Computed values

Q: What does DD-RSH-CAM give for a $\mathrm{Gd_{Al}}$ center in zinc-blende aluminium antimonide (remark: spin-orbit coupling matters here, and is left out; a charge may not be stable; 4f levels left out)?
A: The transition level (+2/0) above E$_{v}$ is 0.16 eV, the transition level (+2/0) below E$_{c}$ is 1.63 eV, the acceptor level (0/-1) above E$_{v}$ is 1.76 eV and the acceptor level (0/-1) below E$_{c}$ is 0.04 eV.

Task: estimate the optB88-vdW//rev-vdW-DF2 result for the reaction SiH$_{2}$I$_{2}$* → SiH$_{2}$I* + I* on Si-terminated CoSi$_{2}$(111) precovered with 3.6 CO per nm² (1.12 nm² surface supercell) (remark: the same calculation in rev-vdW-DF2 missed its lab check on clean surfaces' barriers; any barrier to entering the layer is left out).
Answer: transition-state level on the energy profile, with the gas-phase reactant as zero -0.25 eV

Q: What does HSE06 on r2SCAN geometries give for Ag diffusion via vacancies in vanadium(III) nitride (VN) (space group P-6m2) (substituting for N, as a complex with a vacant N site) (remark: not checked against measurements; an upper bound; a hybrid on so coarse a k-mesh is unreliable in a metal; activation energies built on it missed their lab check)?
A: The activation energy for migration within the (001) plane is 3.24 eV.

Task: estimate the r2SCAN ΔSCF on r2SCAN+rVV10 geometries result for a C atom (in C5H13O2Si; bonded to 3 H and O; one of 2 alike) of the adsorbed product of the step O-H* + Si(nPr)(OMe)3 → O-Si(nPr)(OMe)2* + MeOH on amorphous SiO2 with 4.1 OH per nm² (coverage 0.69 per nm²) (remark: not checked against measurements; one small patch, and a learned potential made the glass; the surface is metastable, as it has a lower form; the product may have lower forms).
Answer: core-level C 1s binding-energy shift (relative to C bonded to 3 H and O in gaseous Si(nPr)(OMe)3, a mean over 3 such atoms) 0.36 eV, initial-state part of the C 1s shift (relative to C bonded to 3 H and O in gaseous Si(nPr)(OMe)3, a mean over 3 such atoms) 0.95 eV and final-state (screening) part of the C 1s shift (relative to C bonded to 3 H and O in gaseous Si(nPr)(OMe)3, a mean over 3 such atoms) -0.59 eV

Q: What does HSE06 on r2SCAN geometries give for an O atom (bonded to 2 In and 2 Zn; to 2 In and 1 Zn without the defect; 3.46 Å from the defect) at an O vacancy with one H 3.8 Å away (charge -1; as H on metal; the missing O was bonded to 1 In, 1 Ga and 2 Zn; the metals nearest to the vacant site are Zn at 1.6 Å, In at 1.6 Å, Zn at 2.1 Å, Zn at 2.4 Å and Ga at 2.9 Å) in amorphous In-Ga-Zn oxide (In:Ga:Zn = 1:1:4) (remark: such values missed their lab check; a learned potential made the glass; it may ionize in a larger cell; metals trap two of the electrons, and in HSE06 such forms are almost never as stable as charge +1; the sign means little, as η is near 1)?
A: The C_Q(¹⁷O) is 1.53 MHz.

Task: estimate the DFT (LDA) result for the polar Pca2₁ phase of ZrO$_{2}$ with 12.5 cat.% La and 6.25 cat.% W (stress-free, one Zr$_{26}$La$_{4}$W$_{2}$O$_{64}$ SQS, monodomain, 1 = long axis, 3 = polarization direction with fluorite as the nonpolar reference) (remark: not checked against measurements).
Answer: elastic stiffness constant C$_{11}$ 309 GPa, elastic stiffness constant C$_{22}$ 329 GPa, elastic stiffness constant C$_{33}$ 339 GPa, elastic stiffness constant C$_{23}$ 138 GPa, elastic stiffness constant C$_{13}$ 121 GPa and elastic stiffness constant C$_{12}$ 127 GPa

Q: What does rev-vdW-DF2 give for the reaction SiH3N(CH3)2* → SiH2N(CH3)2* + H* on Si-terminated C54-TiSi2(111) precovered with 5.9 I per nm² (1.36 nm² cell) (remark: this method missed its lab check on clean surfaces' barriers; an adsorbed state may be short-lived; the layer has a lower arrangement that the search missed; the saddle has no imaginary mode on a rigid slab; the surface itself rearranges)?
A: The intrinsic activation energy of the surface step, from the adsorbed reactant is 0.73 eV.

Q: What does PBEsol on rescaled r2SCAN geometries give for the complex of substitutional Si_Ir with off-centre O_Ir in iridium (Ir) (space group Fm-3m) (108-site supercell, pair separation 1.70 Å, lattice-site separation 2.72 Å, no common host neighbors, O coordinated by 2 Ir) (remark: the same calculation in r2SCAN missed its lab check on indium's pairs in Cu and Ag; may include binding to the vacancy beside O; the interaction reaches far, so further shells and periodic images may matter)?
A: The binding energy (positive for attraction) is 1.234 eV.

Q: What does r2SCAN-D4/SMD//B3LYP-D4 with no outer waters give for the aqueous conversion of [Zr(C3H3O4)(OH)(H2O)4]²⁺ (pentagonal bipyramidal, singlet, ligand bound by 2 carboxyl O, protonated at carboxyl O) to [Zr(C3H3O4)(OH)(H2O)5]²⁺ (capped octahedral, singlet, ligand bound by 1 carboxyl O, protonated at carboxyl O) (balanced by liquid water; ligand, in any protonation state: malonate) (remark: not checked against measurements)?
A: The standard Gibbs energy difference (products − reactants) at 25 °C is 7.8 kJ mol⁻¹.

Task: estimate the rev-vdW-DF2 result for the reaction 13 Al(CH3CH(CH2)CH3)3(g) + 9 Cu(P(CH3)3)(acac)(g) → Cu9Al4(s) + 9 Al(CH3CH(CH2)CH3)2(acac)(g) + 21 CH3C(CH2)CH3(g) + 9 P(CH3)3(g) + 21/2 H2(g) (acac: acetylacetonate) (remark: this method missed its lab check, putting depositions too far uphill).
Answer: reaction energy (electronic) -9.10 eV, reaction Gibbs energy at 200 °C with all gaseous species at partial pressures of 1 bar -29.93 eV, reaction Gibbs energy at 300 °C with all gaseous species at partial pressures of 1 bar -33.59 eV and reaction Gibbs energy at 400 °C with all gaseous species at partial pressures of 1 bar -37.26 eV

Task: estimate the PBEsol ΔSCF on HSE06 geometries result for an O atom (bonded to 1 H at 0.97 Å and 1 Sn at 1.96 Å with an angle of 109°; bonded to the added H and Sn; 1.1 Å into the amorphous InGaZnO4 from the interface) at Sn on Ga's site with added H (charge +2; 1.1 Å into the amorphous InGaZnO4 from the interface) in a stack of a-Al$_{2}$O$_{3}$-coated a-InGaZnO$_{4}$ (remark: atoms' shifts narrowly missed their lab check; one small model of the interface; includes a wider rearrangement of the stack).
Answer: core-level shift (CLS) of O 1s from its mean binding energy inside the pristine (defect-free) amorphous InGaZnO$_{4}$ 1.54 eV, O 1s ΔBE (initial-state part, ref. mean BE inside a-InGaZnO$_{4}$ without the defect) 0.68 eV and O 1s final-state shift, referenced to the mean peak position in the interior of the pristine amorphous InGaZnO$_{4}$ 0.86 eV

Task: estimate the PBE0-D3(BJ)/SMD//B3LYP-D4 result for the aqueous oxidation of the Si-H bond of Si(SiH3)3-H (a cluster model of silicon) by HO2⁻ (no further explicit waters, etchant at 1 mol/L, multistep oxidation) (remark: this method missed its lab check; with so few waters the separated reactants lie too high, so the etchant seems too reactive).
Answer: G$_{rel}$ of the reactant complex (RC) at 25 °C, with the infinitely separated reactants set to zero 25.4 kJ mol⁻¹, free energy of the adduct intermediate relative to the isolated reactants at 25 °C -7.4 kJ mol⁻¹, relative free energy ΔG of transition state 2 (H–O formation with rupture of Si–H and O–O) at 25 °C with the separated reactants taken as zero 45.3 kJ mol⁻¹ and ΔG(separated reactants → product complex) at 25 °C -419.3 kJ mol⁻¹

Task: estimate the optB88-vdW//rev-vdW-DF2 result for the reaction Ru(C2H5)Cp(CO)2* → RuCp(CO)2* + C2H5* on Ru(10-15) precovered with 11.8 H per nm² (1.69 nm² cell) (remark: the same calculation in rev-vdW-DF2 missed its lab check on clean surfaces' barriers).
Answer: intrinsic activation energy of the surface step, from the adsorbed reactant 0.51 eV and transition-state level on the energy profile, with the gas-phase reactant as zero -1.39 eV

Task: estimate the HSE06 ΔSCF on r2SCAN geometries result for the $\mathrm{O_{As}}$–$\mathrm{Mg_{Ga}}$ center in cubic gallium monoarsenide (charge 0, atom: As with 3 Ga at 2.42 to 2.43 Å and 1 Mg at 2.60 Å, 2.6 Å from the defect) (remark: such values missed their lab check; one k-point can split like atoms by about 0.3 eV).
Answer: ΔE$_{B}$(As 3d) relative to the perfect crystal -0.50 eV

Q: What does HSE06 on r2SCAN geometries give for an O atom (bonded to 3 In and 1 Zn; to 2 In and 1 Zn without the defect; 3.04 Å from the defect) at an O vacancy (charge +2; the missing O was bonded to 3 In; nearest metals In at 2.1 Å, In at 2.5 Å, In at 2.8 Å, Zn at 3.0 Å and Zn at 3.3 Å) in non-crystalline In-Zn oxide of metal composition In:Zn = 2:1 (remark: such values missed their lab check; a learned potential made the glass; includes a lasting rearrangement of the glass; the sign means little, as η is near 1)?
A: The C_Q(¹⁷O) is 2.01 MHz.

Task: estimate the PBEsol ΔSCF on r2SCAN+rVV10 geometries result for a C atom (bonded to 3 H and Hf) of intact adsorbed HfCp2Me2 on hydroxylated monoclinic HfO2(-111), with 2.3 terminal OH and 2.3 bridging OH per nm² (coverage 0.76 per nm²) (remark: its lab check passed, but had no case like this).
Answer: C 1s BE (vs. E$_{vac}$ of the adsorbate-free surface, one-point calibration to experiment) 288.35 eV

Q: What does G0W0@ωB97X-D3(BJ)//ωB97X-D3(BJ) give for gaseous SnMe3Cl (name: chlorotrimethyltin) (remark: not checked against measurements)?
A: The binding energy of occupied level 8 counted down from the HOMO, degenerate levels counted once is 22.7 eV and the binding energy of occupied level 9 counted down from the HOMO, degenerate levels counted once is 23.9 eV.

Q: What does binary-encounter-Bethe (BEB) theory on G0W0 levels//ωB97X-D3(BJ) give for gaseous CrBr4 (name: chromium tetrabromide) (remark: not checked against measurements)?
A: The σ$_{max}$ (total electron-impact ionization) is 20.0 Å² and the position of the maximum in the electron ionisation cross-section is 65 eV.

Q: What does B3LYP-D4/C-PCM with no outer waters give for aqueous [Au(C3H4N2)2(H2O)2]³⁺ (square planar, singlet, ligand bound by 2 ring N, protonated at ring N ×2; ligand, in any protonation state: pyrazole)?
A: The Au–N_ring bond distance is 1.981 Å and the Au–O(H2O) bond length is 2.047 Å.

Q: What does rev-vdW-DF2 give for As substitutional at the Se site of freestanding single-layer 1T-HfSe$_{2}$ (remark: depends on the cell's size; not checked against measurements)?
A: The neutral formation energy referenced to solid As and solid Se is 2.02 eV.

Task: estimate the DFT-r2SCAN result for niobium disilicide (NbSi$_{2}$) (space group P6$_{2}$22) (C40 phase, pure shear stress on the (11-20) plane in the [0001] direction).
Answer: τ$_{true}$(γ = 1.4%) 2.04 GPa, τ$_{true}$(γ = 3.5%) 5.07 GPa, τ$_{true}$(γ = 7%) 10.0 GPa, τ$_{true}$(γ = 10.5%) 14.7 GPa, τ$_{true}$(γ = 14%) 18.8 GPa and τ$_{true}$(γ = 17.5%) 22.1 GPa

Q: What does r2SCAN+rVV10 give for the reaction SiH3CH3(g) → SiH3* + CH3* (dissociative adsorption; SiH3 goes to the Ge rest atom and CH3 to the Ge adatom) at an adatom and the nearest rest atom (bare Ge and bare Ge) on clean Ge(111)-2×2 with adatoms (1.66 nm² cell)?
A: The r(Si-Ge), bond formed, in the product geometry is 2.38 Å and the r(C-Ge), bond formed, in the product geometry is 1.97 Å.

Task: estimate the ωB97M-V/SMD//B3LYP-D4 result for the aqueous oxidation of the Si-H bond of Si(GeH3)3-H (a cluster model of SiGe) by H2O2 with F⁻ (3 further explicit waters, etchant at 1 mol/L, its parts already together, multistep oxidation) (remark: this method missed its lab check; the change with temperature is unreliable).
Answer: Gibbs free energy barrier at 80 °C (largest rise from the reactants or any preceding minimum) 142.0 kJ mol⁻¹ and per-bond log10 TST rate (rate in s⁻¹) for 1 M preassociated etchant at T = 80 °C -8.1

Q: What does spin-polarized r2SCAN+rVV10 on geometries relaxed without spin give for a shorted capacitor of polar (Pca21) Hf0.5Zr0.5O2 (001) between Ti-ended TiN(111) electrodes (8 cation planes thick, ordered alloy, rock-salt TiN strained to fit the film, single domain, polarization counted from cubic fluorite, with Ga in place of all the outermost cations and 1/2 O removed for each outermost cation at its top interface) (remark: not checked against measurements; an interface reacted)?
A: The energy per unit area for upward polarization relative to downward is -0.89 J m-2.

Q: What does harmonic transition-state theory on rev-vdW-DF2 give for the elementary step SiH$_{3}$Cl* → SiH$_{2}$Cl* + H* on CoSi(100) (Co/Si termination, CO precoverage 3.4 nm⁻²) (1.17 nm² surface supercell) (remark: this method missed its lab check on clean surfaces' barriers)?
A: The common logarithm of the rate constant of the back reaction in s⁻¹ per site, at 300 °C and unit coverages is 9.7 and the log10 of the unblocked reaction probability per gas-surface encounter at 300 °C (no blocking by the layer) is 0.0.

Task: estimate the HSE06-D3(BJ)//r2SCAN+rVV10 result for the etch step (*N)2SiF2 + HF(g) → (*N)SiF3 + *NH (HF breaking the Si-N back bond; once the site has reacted with 1 HF) on amorphous Si$_{3}$N$_{4}$ substrate covered with NH$_{2}$ at 4.3 per nm² and NH at 4.3 per nm² (Si site with initial bond lengths Si-F 1.59, 1.60 Å and Si-N 1.72, 1.73 Å, breaking the 1.72 Å bond, 1.16 nm² cell) (remark: its edge-sharing tetrahedra may be unusually reactive; one patch of a glass that a learned potential made; one site of one small amorphous model; the surface is metastable, as it has a lower form).
Answer: computed E$_{gap}$ (thin slab, incl. surface states, products adsorbed) 4.62 eV

Task: estimate the r2SCAN molecular dynamics result for the recoil ejection of MoCl2 from the surface of Cl-doped ML MoS$_{2}$, 2.9 nm⁻² of Cl on S sites (outward-normal kick to the whole MoCl$_{2}$ group incl. shared ligands, 4 Mo-S and 4 Cl-Mo bonds to the surface, Mo 1.90 Å below the highest atom, 1.40 nm² cell, 0 K) (remark: not checked against measurements; it probably has to squeeze past another atom; the threshold for a recoil of one of its atoms alone could be quite different).
Answer: recoil energy at the ejection threshold 12.8 eV and threshold recoil energy / frozen-atom removal energy 1.30

Task: estimate the r2SCAN+rVV10//rev-vdW-DF2 result for *N2H4 → *NH2NH + *H on Mo(321) predosed with iodine to 6.3 atoms nm⁻² (1.11 nm² cell) (remark: the same calculation in rev-vdW-DF2 missed its lab check on clean surfaces' barriers; the barrier may be too high, as the path starts above the reactants' lowest state; any barrier to entering the layer is left out).
Answer: transition-state level on the energy profile, with the gas-phase reactant as zero -1.00 eV

Q: What does ωB97M-V//ωB97X-D3(BJ) give for the gas-phase dissociation MoCl5(py)⁺ → MoCl4(py) + Cl⁺ (py: pyridine) (remark: not checked against measurements; far from the other functionals)?
A: The ΔE of dissociation at 0 K is 5.91 eV.

Q: What does DFT-r2SCAN give for an O atom (bonded to 1 Ga and 3 Zn; 2.92 Å from the defect) at an O vacancy (charge +2; the missing O was bonded to 1 Ga and 3 Zn; nearest metals Zn at 1.8 Å, Zn at 2.1 Å, Zn at 2.3 Å, Ga at 2.5 Å and Zn at 3.2 Å) in non-crystalline Ga-Zn oxide of metal composition Ga:Zn = 1:5 (remark: not checked against measurements; a learned potential made the glass; without the cell's charged background, about 0.2 eV higher per unit of positive charge; with the core hole its sign may differ)?
A: The O 1s binding energy shift in the initial-state approximation, relative to the O mean in the pristine film is -0.06 eV and the initial-state oxygen 1s core-electron binding energy minus that of the same atom without the defect is 0.15 eV.

Task: estimate the DFT-r2SCAN result for C on P's site next to a vacancy of P in zinc-blende InP (space group F-43m) (charge 0, C1 symmetry, local vibrational mode: the 3rd highest of 3, mainly a stretch of In-C).
Answer: ν$_{harm}$ 479 cm⁻¹, harmonic vibrational frequency (64-site supercell, single k-point) 480 cm⁻¹ and harmonic wavenumber ν̃ with the defect's carbon-12 atom replaced by carbon-13 461 cm⁻¹

Task: estimate the ωB97X-D3(BJ) result for the reactant complex of the gas-phase ligand exchange MoO2(acac)2 + Zn(C2H5)2 → MoO2(C2H5)(acac) + Zn(C2H5)(acac) (singlet; acac: acetylacetonate).
Answer: relative entropy at 298 K and 1 bar (vs. separated reactants) -203.0 J/(mol K) and net charge of the first reactant fragment from Hirshfeld population analysis 0.19 e